compound	space group	case	functional	remark	result
aqueous cleavage of the Si-N bond of Si(NH2)3-NHSiH3 (a cluster model of silicon nitride) by water (helped by NH4⁺)	-	3 further explicit waters, etchant at 1 mol/L, associative path	r2SCAN-D4/SMD//B3LYP-D4	this method missed its lab check; in ωB97M-V/SMD it lies below a neighboring minimum, so is no barrier from that side	free energy of the third activated complex (H transfer) relative to the sum of the individual reactant free energies at 25 °C -34.0 kJ mol⁻¹
CrB-type YSi	Cmcm	(101) top surface, current along [10-1], single crystal with fully diffuse surfaces	r2SCAN + a Boltzmann size-effect model	not checked against measurements; its bulk resistivity comes from a calculation that missed its lab check	ρ(295 K) of a square wire, w = h = 5 nm 122 μΩ·cm; ρ(295 K) of a square wire, w = h = 10 nm 84.4 μΩ·cm; ρ(295 K) of a square wire, w = h = 20 nm 64.8 μΩ·cm
Ir(111), with a quarter layer of O in fcc hollows (2×2)	-	C atom (in C2H5; bonded to 3 H and C) of reacted AlEt3 (split into C4H10Al (on Ir and O) and C2H5 (on O)), coverage 0.98 per nm²	RPBE ΔSCF on r2SCAN+rVV10 geometries	not checked against measurements; other products may be lower	core-level C 1s binding-energy shift (relative to C bonded to 3 H and C in gaseous AlEt3, after adding the adsorbate-free surface's work function) -0.70 eV
substitutional F at the O site in a-InGaZnO with In:Ga:Zn = 2:1:1	-	at an O site originally bonded to Ga at 1.84 Å, Zn at 1.86 Å, In at 2.14 Å, Fermi level at the conduction band minimum, against ½F2 and ½O2	hybrid DFT (HSE06)	a learned potential made the glass; not checked against measurements; one site in one model; in a larger cell the conduction band may take its electrons; includes a lasting rearrangement of the glass	defect formation energy E^f[X^q] for q = -1 0.66 eV
near-interface V_O, SiO2 on Si-strained Si0.75Ge0.25(110)	-	5.5 Å into the amorphous SiO2 from interface 2, at a site bonded to 2 Si, Fermi level at the VBM of Si0.75Ge0.25, against O2 molecules	HISS	one site in one model; not converged with the cell's size; not checked against measurements	E^f (q = +2) 8.34 eV
a-Al2O3/a-InGaZn4O7 interface with a nearby oxygen vacancy	-	0.2 Å into the amorphous InGaZn4O7 from interface 2, total charge +1, reaction: H in the O vacancy → the vacancy + H on a nearby anion	DFT (r2SCAN)	one path at one site in one model; may include a change elsewhere in the stack; the end differs between HSE06 and r2SCAN; only H's modes are counted; not checked against measurements	ZPE correction to Ea,fwd with ordinary hydrogen (protium) -0.060 eV; ΔZPE of the forward barrier for D -0.042 eV; zero-point energy correction to the reverse barrier for hydrogen -0.213 eV; ZPE correction to the reverse activation energy (D) -0.151 eV; zero-point energy of the products minus that of the reactants, with hydrogen 0.153 eV; change in reaction energy due to zero-point energy, deuterated 0.109 eV
hydroxylated α-cristobalite SiO2(101) (4.9 single silanols/nm²) after adsorption of 3.7 HF/nm²	-	removal of one surface atom as H2O(g), 1.63 nm² cell	RPBE//r2SCAN+rVV10	not checked against measurements; an upper bound	E_removal (easiest site found, any ligands from the surface) 0.38 eV
interstitial O in a stack of orthorhombic Hf0.5Zr0.5O2 between TiN(111) electrodes with 5.6 more O per nm²	-	2.6 Å inside the electrode from interface 1, 6.3×10¹³ per cm²	LAK	one site in one model; the oxide holds a little charge at the Fermi level; only its sign was checked against measurements	shift of the metal/oxide barrier for electrons (positive toward higher effective work function) 0.03 eV
wurtzite aluminum nitride	-	Fe_i center, neutral, 2 unpaired electrons, averaged over directions	PBEsol (partly with r2SCAN force constants) + T-matrix and Boltzmann transport	the same calculation in r2SCAN missed its lab check; leaves out scattering by the defect's spin or reorientation	lattice contribution to the thermal conductivity at 300 K with 1 × 10¹⁷ defects per cm³ 312 W/m·K; κL at 300 K with 1 × 10¹⁸ defects/cm³ 303 W/m·K; κ_lat(300 K) at a defect concentration of 1×10¹⁹ cm⁻³ 247 W/m·K; κph (T = 300 K, N_def = 1 × 10²⁰ cm⁻³) 123 W/m·K; lattice thermal conductivity at 300 K for a defect concentration of 1 × 10²¹ cm⁻³ 39.6 W/m·K
the gas-phase dissociation CF2I → CFI + F	-	-	B2GP-PLYP-D3(BJ)//ωB97X-D3(BJ)	not checked against measurements	bond dissociation energy at 0 K 4.18 eV
single copper adatom on copper (111) with chromium on a quarter of the top-layer lattice sites	-	-	transition-state theory on PBEsol	not checked against measurements; the added element's arrangement is assumed	adatom hop rate per path along the easy diffusion direction at 25 °C 4e+07 s⁻¹; adatom hop rate per path along the easy diffusion direction at 100 °C 3.6e+08 s⁻¹; adatom hop rate per path along the easy diffusion direction at 250 °C 4.4e+09 s⁻¹; adatom hop rate per path along the easy diffusion direction at 400 °C 1.8e+10 s⁻¹
an N dangling bond (backed by two Si) near the interface of Si4O5N2 on Si(001)	-	4.6 Å into the amorphous Si4O5N2 from interface 2, total charge 0, reaction: N-H → bare N + H on a nearby anion	DFT (r2SCAN)	one path at one site in one model; not checked against measurements	forward energy barrier 2.70 eV; reverse energy barrier 0.54 eV; ΔE = E_final − E_initial 2.16 eV